Computed values

We ran GW (G0W0 from PBEsol) on monoclinic BaSnTi$_2$O$_6$ (Cm) and found that its calculated smallest direct gap is 3.585 eV.
When monoclinic LiSc$_2$OsO$_6$ (P2$_1$/c) (+0.5% equibiaxial strain in (001)) is calculated with r²SCAN, the magnetic moment is 0.30 μB per atom.
We ran HSE06 on orthorhombic Mn$_3$FeCo$_2$Ni$_6$ (Pmm2) (-2% equibiaxial strain in (001)) and found that its calculated band gap is 0.00 eV.
When Ca4Sb2S (I-42d) (+1% biaxial strain in the (001) plane, other dimensions held) is calculated with PBEsol, the calculated smallest direct gap is 1.076 eV.
When orthorhombic InBi$_2$Se$_4$ (Pbam) is calculated with HSE06, the density of states within about 0.4 eV of the Fermi level is 0.259 states/eV per atom.
We ran PBEsol on trigonal LiRhSe$_2$ (P-3m1) and found that its elastic Debye temperature is 303.3 K.
We ran SCAN on monoclinic NaAuH$_2$S$_2$ (Pm) (remark: doubtful: it includes the strain energy of another functional's geometry) and found that its formation energy is -0.40 eV per atom.
When trigonal Na$_2$CdSTe (P3m1) is calculated with BEEF-vdW, the hole mass (harmonic mean over directions) is 0.339 m_e, the shear modulus (Hill average) is 12.90 GPa, the Young's modulus (Hill average) is 33.24 GPa, the elastic constant C11 is 49.77 GPa and the elastic constant C12 is 25.68 GPa.
When BaLa5Se8 (I-4) is calculated with PBEsol, the bulk modulus is 67 GPa.
When La5CoSn (P4/mmm) is calculated with LDA, the reflectance at 589 nm is 61.00 %, the refractive index at 589 nm is 2.670, the extinction coefficient at 589 nm is 3.730, the refractive index at 193 nm is 0.593 and the extinction coefficient at 193 nm is 2.026.
When tetragonal lithium potassium tungstate (I-4) is calculated with HSE06, the formation energy is -2.20 eV per atom.
When monoclinic TlSeO$_2$F (P2$_1$/m) is calculated with LDA (remark: doubtful: it includes the strain energy of another functional's geometry), the formation energy is -1.28 eV per atom.
We ran PBEsol on orthorhombic aluminum niobate (P2$_1$2$_1$2) ((100) in-plane biaxial strain of +1%, no out-of-plane cell relaxation) (remark: without LO-TO splitting) and found that its highest zone-center phonon is 804 cm⁻¹.
When monoclinic HfMoPtS$_6$ (Cm) is calculated with rVV10, the shear modulus (Hill average) is 25.11 GPa, the Young's modulus (Hill average) is 63.16 GPa and the Poisson's ratio (Hill average) is 0.258.
When trigonal Ba$_3$Mg$_4$Zn$_2$Sb$_6$ (P31m) (-2.4% [11-20] uniaxial strain) is calculated with HSE06, the electron effective mass is 0.30 electron masses.
We ran r2SCAN-L on trigonal ordered Na$_{0.5}$K$_{2.5}$P (P3m1) and found that its volume is 33.1 Å³ per atom.
We ran r2SCAN+rVV10 on monoclinic Nb$_3$Mo$_2$VC$_2$N$_4$ (Cm) and found that its calculated band gap is 0.00 eV.
We ran PBEsol+D3(BJ) on trigonal Ga$_3$PAsSb (P3m1) and found that its volume is 23.3 Å³ per atom.
When RuO4 (C2/c) (-3% biaxial strain in the (100) plane) is calculated with HSE06+D3(BJ), the electron effective mass is 2.09 electron masses.
We ran r²SCAN on tetragonal PbMn$_4$Se$_2$Te$_3$ (I-4m2) (in the unit cell of PbCd$_4$Se$_2$Te$_3$) and found that its mean distance to the nearest neighbour is 2.770 Å and its mean distance from the Mn site to its 4 nearest neighbours is 2.748 Å.
We ran PET-OMAD-S (machine-learned potential) on tetragonal Pb$_4$Ga$_4$GeS$_{12}$ (P-42$_1$c) (+1.2% equibiaxial strain in (001)) (remark: without LO-TO splitting) and found that its highest zone-center phonon is 390 cm⁻¹.
We ran r²SCAN on trigonal CoAg$_4$Cu$_3$ (P3m1) (-0.75% equibiaxial strain in (10-10)) and found that its lattice constant c is 17.65 Å, its density is 9.773 g/cm³, its mean distance to the nearest neighbour is 2.654 Å, its shortest distance from Co to its first shell of neighbours is 2.729 Å, its longest distance from Co to its first shell of neighbours is 2.763 Å and its strain normal to the (10-10) plane is 0.916 %.
When monoclinic SbAs$_3$Te$_6$ (P2$_1$/m) (+3.6% equibiaxial strain in (001)) is calculated with r2SCAN0, the calculated smallest direct gap is 1.550 eV.
We ran PBEsol on orthorhombic La$_2$ScSn$_2$ (Immm) and found that its density of states within about 0.2 eV of the Fermi level is 0.988 states/eV per atom, its shear modulus (Hill average) is 36.95 GPa, its Young's modulus (Hill average) is 92.46 GPa, its Poisson's ratio (Hill average) is 0.251, its longitudinal speed of sound in a polycrystal is 4.196 km/s and its transverse speed of sound in a polycrystal is 2.419 km/s.
Experimentally, HgTe (F-43m) has a formation enthalpy of -7.6 kcal/mol (298 K). When tetragonal mercury telluride (P4$_2$/mnm) is calculated with PBEsol, the formation energy is -0.10 eV per atom.
We ran evGW0@r2SCAN on orthorhombic CsInZnSe$_2$ (Cmme) and found that its calculated band gap is 0.51 eV.
When triclinic C$_4$H$_6$N$_4$O$_3$Se$_2$ (P-1) is calculated with r2SCAN+rVV10 (remark: doubtful), the hole mass (harmonic mean over directions) is 5.723 m_e.
When rhombohedral Ni$_3$PO$_7$ (R3m) is calculated with r²SCAN (remark: not the ground state; doubtful), the density of states within about 0.4 eV of the Fermi level is 0.556 states/eV per atom.
We ran r²SCAN on tetragonal Hf$_6$VCrMn$_8$ (I4/mmm) (in the unit cell of Ti$_6$VCrMn$_8$) (remark: doubtful) and found that its density of states within about 0.4 eV of the Fermi level is 0.706 states/eV per atom, its spin polarisation near the Fermi level is -43.81 %, its shear modulus (Hill average) is 108.4 GPa, its Young's modulus (Hill average) is 287.4 GPa, its elastic constant C11 is 414.8 GPa and its elastic constant C12 is 228.4 GPa.
When Fe2Co (P-3m1) is calculated with PBEsol, the lattice constant a is 3.954 Å, the lattice constant c is 2.435 Å, the density is 8.591 g/cm³, the mean distance to the nearest neighbour is 2.420 Å, the shortest distance from Co to its first shell of neighbours is 2.420 Å and the longest distance from Co to its first shell of neighbours is 2.435 Å.
When K4NiP2 (R-3m) is calculated with PET-OMat-S (machine-learned potential) (remark: not the ground state), the bulk modulus is 18 GPa.
We ran PBEsol on Sr4AuZn3 (Pmm2) (-3% biaxial strain in the (001) plane, other dimensions held) and found that its calculated band gap is 0.00 eV.